DFT results

Task: estimate the r2SCAN+rVV10 result for an F atom (bonded to Ge of the surface; F-surface Ge 1.77 Å) of reacted SF4 (split into F2S (on Ge) and 2 × F (on Ge)) on bare Ge(100) in the p(2×2) buckled-dimer reconstruction (coverage 0.78 per nm²) (remark: other products may be lower).
Answer: z − z(top heavy atom of the adsorbate-free surface) 1.1 Å

Q: What does r2SCAN+rVV10 give for an F atom (in F5Mo; bonded to Mo, and to In of the surface; F-Mo 1.93 Å, F-surface In 2.30 Å; one of 2 alike) of reacted MoF6 (split into F5MoO (with O from the slab, on In) and F (on In)) on bare (111) surface of cubic bixbyite In2O3 (coverage 0.56 per nm²) (remark: other products may be lower)?
A: The z − z(top heavy atom of the adsorbate-free surface) is 1.1 Å.

Task: estimate the r2SCAN+rVV10 result for a C atom (in C8H20N2Si; bonded to 3 C and N; C-C 1.52 to 1.53 Å, C-N 1.52 Å) of reacted SiH2(NHtBu)2 (split into C8H20N2Si (on O and Ru) and 2 × H (on Ru)) on Ru(0001)-(2×2) with 0.25 ML of O in hcp sites (coverage 0.57 per nm²) (remark: other products may be lower).
Answer: z − z(top heavy atom of the adsorbate-free surface) 2.1 Å

Task: estimate the r2SCAN+rVV10 result for a Hf atom (in C8H19HfN2O2; bonded to 2 N and 2 O, and to 2 O of the surface) of the adsorbed product of the step O-Hf(NEtMe)3* + AcOH → O-Hf(NEtMe)2(OAc)* + HNEtMe (earlier: Hf(NEtMe)4 binds at O-H and loses NEtMe as HNEtMe) on OH-terminated α-cristobalite SiO2(101) bearing 4.9 single Si–OH groups per square nanometer (coverage 0.61 per nm²) (remark: the product may have lower forms).
Answer: z − z(top heavy atom of the adsorbate-free surface) 1.4 Å

Q: What does r2SCAN+rVV10 give for a C atom (bonded to N and 3 C; C-N 1.52 Å, C-C 1.53 Å) of intact adsorbed SiH2(NHtBu)2 on a-InGaZnO4 (6.9 OH/nm²) (coverage 0.43 per nm²) (remark: one small patch, and a learned potential made the glass; the surface is metastable, as it has a lower form; a bond of the surface opens)?
A: The z − z(top heavy atom of the adsorbate-free surface) is 1.6 Å.

Task: estimate the r2SCAN+rVV10 result for an F atom (bonded to W; F-W 1.84 Å; one of 2 alike) of intact adsorbed WF6 on bare (110)-oriented tungsten surface (coverage 0.88 per nm²) (remark: at best metastable, as a reacted form is lower).
Answer: z − z(top heavy atom of the adsorbate-free surface) 3.5 Å

Task: estimate the r2SCAN+rVV10 result for an O atom (in Cl2HOTi; bonded to H and Ti, and to Ti of the surface) of the adsorbed product of the step O-TiCl3* + H2O → O-TiCl2(OH)* + HCl (earlier: TiCl4 binds at O-H and loses Cl as HCl) on surface-hydroxylated anatase TiO2(001) (4.7 OH_t/nm²) (coverage 0.78 per nm²) (remark: the real surface's full reconstruction is left out; the product may have lower forms).
Answer: z − z(top heavy atom of the adsorbate-free surface) 0.4 Å

Task: estimate the r2SCAN+rVV10 result for a Cl atom (bonded to Ti of the surface; Cl-surface Ti 2.26 Å; one of 2 alike) of reacted GeCl4 (split into Ge (on Si) and 4 × Cl (on Ti)) on pristine (001) facet of C54-type TiSi2 (coverage 0.64 per nm²) (remark: the thin slab distorts; the surface is metastable, as it has a lower form; other products may be lower).
Answer: z − z(top heavy atom of the adsorbate-free surface) 2.4 Å

Q: What does r2SCAN+rVV10 give for a Xe atom (no bond to the surface) of reacted XeF2 (split into Xe (with no bond to the surface), F (on Ga) and F (on As)) on bare In0.5Ga0.5As(110) (coverage 0.69 per nm²) (remark: the alloy is an ordered stand-in; other products may be lower)?
A: The z − z(top heavy atom of the adsorbate-free surface) is 2.2 Å.

Task: estimate the r2SCAN+rVV10 result for a C atom (in C5HF6O2; bonded to 3 F and C; C-F 1.32 to 1.39 Å, C-C 1.55 Å) of reacted hexafluoroacetylacetone (enol) (split into C5HF6O2 (on Hf) and H (on O)) on fluorinated (001) surface of monoclinic HfO2 with a bridging F coverage of 7.6 nm⁻² (coverage 0.95 per nm²) (remark: one of several forms of this termination; the surface is metastable, as it has a lower form; other products may be lower).
Answer: z − z(top heavy atom of the adsorbate-free surface) 2.1 Å

Q: What does r2SCAN+rVV10 give for a Zr atom (in C7H12NOZr; bonded to O, N and 5 C, and to 3 O of the surface) of the adsorbed product of the step O-Zr(C5H5)(NMe2)2* + H2O → O-Zr(C5H5)(NMe2)(OH)* + HNMe2 (earlier: ZrCp(NMe2)3 binds at O-H and loses NMe2 as HNMe2) on hydroxylated hexagonal La2O3(0001), with 10.0 OH per nm² (coverage 0.83 per nm²) (remark: one of several forms of this termination; the surface is metastable, as it has a lower form; the product may have lower forms)?
A: The z − z(top heavy atom of the adsorbate-free surface) is 1.3 Å.

Q: What does r2SCAN+rVV10 give for an F atom (in F5Mo; bonded to Mo; F-Mo 1.85 Å) of reacted MoF6 (split into F5Mo (on O and Sn) and F (on Sn)) on pristine rutile SnO2(110) (coverage 0.78 per nm²) (remark: other products may be lower)?
A: The z − z(top heavy atom of the adsorbate-free surface) is 3.1 Å.

Q: What does r2SCAN+rVV10 give for an O atom (in C5MoO5; bonded to C, and to Si of the surface; O-C 1.27 Å, O-surface Si 1.84 Å) of reacted Mo(CO)6 (split into C5MoO5 (on N and Si) and CO (on N and Si)) on bare β-Si3N4(0001) (coverage 0.67 per nm²) (remark: the surface is metastable, as it has a lower form; other products may be lower)?
A: The z − z(top heavy atom of the adsorbate-free surface) is 0.9 Å.